Relaxed structures from a DFT study of Ni at the coincidence interface of Cu(111) with N-terminated wurtzite AlN(000-1)

They can include metastable forms and reference structures, such as a clean host or a free molecule. Learned potentials proposed many of the starting structures, and made any amorphous part.

A slab (Al36Cu87N36Ni, net moment 5.9 μB), relaxed in r2SCAN with the first 31 atoms held:
160
Lattice="8.849 2.1896 0 -6.3207 6.5687 0 0 0 35.87" pbc="T T F"
N 1.267 1.196 14.029
N 4.219 1.945 14.029
N 7.164 2.667 14.021
N -0.851 3.387 14.015
N 2.095 4.127 14.029
N 5.051 4.865 14.015
N -2.94 5.584 14.015
N -0.003 6.316 14.021
N 2.949 7.043 14.021
Al 0.829 2.896 14.648
Al 3.787 3.656 14.648
Al -3.355 7.284 14.648
Al -4.211 4.38 14.658
Al 6.729 4.367 14.658
Al -1.257 5.089 14.658
Al 1.676 5.836 14.672
Al -0.412 8.021 14.672
Al 2.525 8.737 14.672
Cu -0.004 0.984 17.049
Cu 6.314 3.134 16.995
Cu -1.249 3.168 16.955
Cu -2.552 5.348 16.955
Cu 0.017 5.346 16.995
Cu 2.546 5.334 17.049
Cu 5.061 5.319 16.955
Cu -5.071 5.355 16.995
Cu -1.282 7.519 17.049
Cu 1.263 7.531 16.978
Cu 2.513 0.97 17.111
Cu 3.792 3.136 17.111
Cu 1.276 3.161 17.111
N 0.842 2.909 6.502
N 4.634 6.559 6.502
N -0.423 8.018 6.501
N 3.791 3.639 6.729
N 6.741 4.369 6.729
N -1.265 5.098 6.729
N 1.684 5.828 6.728
N -3.372 7.288 6.729
N 2.527 8.748 6.728
Al 1.244 1.284 7.069
Al 4.29 1.914 7.068
Al 7.104 2.61 7.066
Al -0.767 3.373 7.067
Al 2.048 4.07 7.069
Al 5.036 4.933 7.067
Al -3.008 5.53 7.067
Al -0.02 6.393 7.066
Al 3.025 7.023 7.066
N 1.265 1.201 9.017
N 4.208 1.938 9.017
N 7.166 2.669 9.015
N -0.848 3.396 9.016
N 2.109 4.128 9.017
N 5.055 4.851 9.016
N -2.947 5.59 9.016
N 0.001 6.31 9.015
N 2.943 7.047 9.015
Al 0.842 2.908 9.585
Al 3.79 3.639 9.596
Al 6.74 4.368 9.592
Al -1.264 5.098 9.592
Al 1.685 5.829 9.594
Al 4.634 6.56 9.58
Al -3.372 7.289 9.596
Al -0.423 8.018 9.583
Al 2.527 8.748 9.594
N 0.841 2.907 11.512
N 3.789 3.64 11.519
N 6.738 4.367 11.511
N -1.262 5.097 11.512
N 1.685 5.829 11.515
N 4.634 6.562 11.505
N -3.37 7.29 11.519
N -0.423 8.017 11.508
N 2.526 8.748 11.515
Al 1.263 1.203 12.104
Al 4.216 1.938 12.104
Al 7.161 2.665 12.099
Al -0.847 3.392 12.094
Al 2.102 4.127 12.104
Al 5.054 4.86 12.094
Al -2.947 5.584 12.094
Al 0 6.315 12.099
Al 2.949 7.046 12.099
Cu -0.009 2.424 19.119
Cu 5.067 2.411 19.132
Cu 7.58 2.412 19.11
Cu -3.803 4.605 19.066
Cu -1.269 4.618 19.065
Cu 1.262 4.627 19.13
Cu 3.798 4.613 19.118
Cu 6.326 4.606 19.065
Cu -5.075 6.79 19.133
Cu -2.534 6.79 19.121
Cu 0.002 6.801 19.109
Cu 2.519 6.804 19.109
Cu 2.525 2.419 19.161
Cu -2.536 3.876 21.136
Cu -1.276 1.684 21.161
Cu 1.254 1.68 21.186
Cu 3.792 1.683 21.187
Cu 6.316 1.68 21.18
Cu -0.013 3.876 21.161
Cu 2.52 3.883 21.182
Cu 5.054 3.882 21.164
Cu -3.799 6.058 21.169
Cu -1.269 6.058 21.163
Cu 1.256 6.07 21.18
Cu 3.786 6.072 21.162
Cu 2.515 8.25 21.183
Cu -0.012 0.954 23.237
Cu 2.521 0.951 23.245
Cu -1.276 3.146 23.223
Cu 1.254 3.144 23.231
Cu 3.785 3.149 23.23
Cu 6.309 3.145 23.226
Cu -5.067 5.335 23.243
Cu -2.539 5.329 23.237
Cu -0.015 5.329 23.235
Cu 2.519 5.34 23.235
Cu 5.048 5.343 23.225
Cu -1.276 7.515 23.242
Cu 1.249 7.52 23.249
Cu -0.008 2.416 25.286
Cu 2.519 2.414 25.293
Cu 5.044 2.408 25.286
Cu 7.575 2.409 25.29
Cu -3.81 4.603 25.317
Cu -1.281 4.601 25.309
Cu 1.248 4.604 25.293
Cu 3.779 4.609 25.285
Cu 6.309 4.605 25.276
Cu -5.067 6.784 25.31
Cu -2.544 6.775 25.314
Cu -0.026 6.774 25.305
Cu 2.509 6.786 25.305
Cu -1.274 1.674 27.313
Cu 1.248 1.668 27.335
Cu 3.783 1.665 27.333
Cu 6.316 1.667 27.322
Cu 2.507 3.887 27.333
Cu 5.046 3.869 27.317
Cu -2.542 3.893 27.369
Cu -0.02 3.898 27.361
Cu -3.799 6.038 27.43
Cu -1.292 6.036 27.435
Cu 1.219 6.056 27.378
Cu 3.779 6.084 27.371
Cu 2.547 8.223 27.373
Cu 2.534 1.041 29.334
Cu -1.276 3.075 29.309
Cu 1.245 3.143 29.345
Cu 5.044 5.276 29.319
Cu 2.493 5.361 29.326
Cu -1.255 7.625 29.334
Ni 1.238 7.563 29.271
Cu -0.009 0.934 29.352
Cu 6.327 3.14 29.389
Cu 3.767 3.18 29.388

A slab (Al36Cu87N36Ni, net moment 5.9 μB), relaxed in r2SCAN with the first 31 atoms held:
160
Lattice="8.849 2.1896 0 -6.3207 6.5687 0 0 0 35.87" pbc="T T F"
N 1.267 1.196 14.029
N 4.219 1.945 14.029
N 7.164 2.667 14.021
N -0.851 3.387 14.015
N 2.095 4.127 14.029
N 5.051 4.865 14.015
N -2.94 5.584 14.015
N -0.003 6.316 14.021
N 2.949 7.043 14.021
Al 0.829 2.896 14.648
Al 3.787 3.656 14.648
Al -3.355 7.284 14.648
Al -4.211 4.38 14.658
Al 6.729 4.367 14.658
Al -1.257 5.089 14.658
Al 1.676 5.836 14.672
Al -0.412 8.021 14.672
Al 2.525 8.737 14.672
Cu -0.004 0.984 17.049
Cu 6.314 3.134 16.995
Cu -1.249 3.168 16.955
Cu -2.552 5.348 16.955
Cu 0.017 5.346 16.995
Cu 2.546 5.334 17.049
Cu 5.061 5.319 16.955
Cu -5.071 5.355 16.995
Cu -1.282 7.519 17.049
Cu 1.263 7.531 16.978
Cu 2.513 0.97 17.111
Cu 3.792 3.136 17.111
Cu 1.276 3.161 17.111
N 0.842 2.909 6.502
N 4.634 6.559 6.502
N -0.423 8.018 6.501
N 3.791 3.639 6.729
N 6.741 4.369 6.729
N -1.265 5.098 6.729
N 1.684 5.828 6.728
N -3.372 7.288 6.729
N 2.527 8.748 6.728
Al 1.244 1.284 7.069
Al 4.29 1.914 7.069
Al 7.104 2.61 7.066
Al -0.767 3.373 7.068
Al 2.048 4.07 7.069
Al 5.036 4.933 7.067
Al -3.008 5.53 7.067
Al -0.02 6.393 7.067
Al 3.025 7.023 7.066
N 1.265 1.201 9.017
N 4.208 1.938 9.017
N 7.166 2.669 9.015
N -0.848 3.396 9.016
N 2.109 4.129 9.018
N 5.055 4.851 9.016
N -2.947 5.59 9.016
N 0.001 6.31 9.015
N 2.943 7.047 9.015
Al 0.842 2.908 9.585
Al 3.79 3.639 9.596
Al 6.74 4.368 9.592
Al -1.264 5.098 9.592
Al 1.685 5.829 9.594
Al 4.634 6.56 9.58
Al -3.372 7.289 9.596
Al -0.423 8.018 9.583
Al 2.527 8.748 9.594
N 0.842 2.907 11.512
N 3.789 3.64 11.519
N 6.738 4.367 11.512
N -1.262 5.097 11.512
N 1.685 5.829 11.515
N 4.634 6.562 11.505
N -3.37 7.29 11.519
N -0.423 8.017 11.508
N 2.526 8.748 11.515
Al 1.263 1.203 12.104
Al 4.216 1.938 12.104
Al 7.161 2.665 12.099
Al -0.847 3.392 12.094
Al 2.102 4.127 12.104
Al 5.054 4.86 12.094
Al -2.947 5.584 12.094
Al 0 6.315 12.099
Al 2.949 7.046 12.1
Cu -0.01 2.425 19.12
Cu 5.067 2.409 19.131
Cu 7.581 2.412 19.109
Cu -3.804 4.601 19.064
Cu -1.27 4.617 19.066
Cu 1.261 4.626 19.134
Cu 3.796 4.611 19.12
Cu 6.324 4.604 19.065
Cu -5.075 6.79 19.132
Cu -2.534 6.788 19.118
Cu 0.004 6.801 19.11
Cu 2.52 6.803 19.111
Cu 2.524 2.418 19.162
Cu -2.536 3.871 21.134
Cu -1.279 1.684 21.163
Cu 1.25 1.683 21.185
Cu 3.791 1.679 21.181
Cu 6.318 1.682 21.181
Cu -0.016 3.877 21.168
Cu 2.517 3.881 21.186
Cu 5.051 3.877 21.164
Cu -3.798 6.054 21.162
Cu -1.265 6.058 21.16
Cu 1.257 6.071 21.184
Cu 3.785 6.068 21.163
Cu 2.515 8.254 21.181
Cu 2.517 0.946 23.228
Cu -0.017 0.958 23.246
Cu -1.28 3.144 23.235
Cu 1.246 3.144 23.244
Cu 3.78 3.139 23.229
Cu 6.308 3.147 23.234
Cu -5.069 5.331 23.231
Cu -2.533 5.323 23.22
Cu -0.01 5.331 23.243
Cu 2.516 5.335 23.242
Cu 5.047 5.331 23.223
Cu -1.27 7.516 23.231
Cu 1.255 7.527 23.252
Cu -0.026 2.416 25.313
Cu 2.513 2.399 25.288
Cu 5.046 2.407 25.285
Cu 7.563 2.421 25.312
Cu -3.801 4.591 25.277
Cu -1.272 4.598 25.312
Cu 1.243 4.596 25.314
Cu 3.781 4.588 25.285
Cu 6.309 4.599 25.307
Cu -5.075 6.785 25.291
Cu -2.536 6.778 25.276
Cu -0.011 6.792 25.306
Cu 2.509 6.783 25.303
Cu 1.235 1.68 27.332
Cu 3.793 1.669 27.319
Cu 2.514 3.868 27.332
Cu -3.807 6.053 27.316
Cu 3.78 6.052 27.317
Cu 2.493 8.239 27.339
Cu -1.291 1.692 27.426
Cu 6.306 1.698 27.377
Cu -2.515 3.853 27.367
Cu -0.035 3.864 27.436
Cu 5.075 3.854 27.358
Cu -1.254 6.038 27.361
Cu 1.214 6.032 27.39
Cu 0.075 0.899 29.336
Cu 1.343 3.081 29.334
Cu 3.814 3.107 29.344
Cu -2.575 5.364 29.312
Cu 5.008 5.352 29.311
Ni -1.297 7.503 29.261
Cu 1.241 7.51 29.334
Cu 2.553 0.936 29.391
Cu -5.078 5.309 29.384
Cu 2.536 5.304 29.352
